First-principles data

crystal & system & functional & remark & change in E_ads with respect to the pristine surface (positive = less strongly bound) [eV] \\
\hline
COOH* on (CH3)3CN-precovered Mo(110), 1.7 (CH3)3CN nm⁻² & 1.75 nm² cell & optB88-vdW//rev-vdW-DF2 & the same calculation in rev-vdW-DF2 missed its lab check on clean surfaces; the clean surface's cell may differ in width & -0.13 \\